First-principles data

[transition-state theory on optB88-vdW//r²SCAN+rVV10] bare TiN(100), reaction [C4H9S]* + Si2Cl6 → Cl* + [C4H9S]Si(SiCl3)Cl2 at a full inhibitor layer of butanethiol (bound by BuSH → C4H9S* + ½ H2; 5.6 per nm²), less one molecule per cell,, 1.78 nm² cell, gas at 10 Pa (remark: not checked against measurements; the reference layer relaxed to a lower form; with estimated vibrations): Arrhenius activation energy of the reaction from the adsorbed state (400 °C) = 2.05 eV, log10 of the rate constant of the reaction from the adsorbed state in s⁻¹ (400 °C) = -3.6, log10 of the reaction probability per collision (400 °C) = -16.9
[transition-state theory on optB88-vdW//r²SCAN+rVV10] amorphous HfO2 with 6.7 OH per nm², SiCl4 adsorbed, 1.19 nm² cell (remark: not checked against measurements; one patch of a glass that a learned potential made): Arrhenius activation energy of molecular desorption (250 °C) = 1.19 eV, log10 of the rate constant of molecular desorption in s⁻¹ (150 °C) = 4.1, log10 of the rate constant of molecular desorption in s⁻¹ (250 °C) = 6.8, log10 of the rate constant of molecular desorption in s⁻¹ (350 °C) = 8.6, log10 of the rate constant of molecular desorption in s⁻¹ (450 °C) = 9.9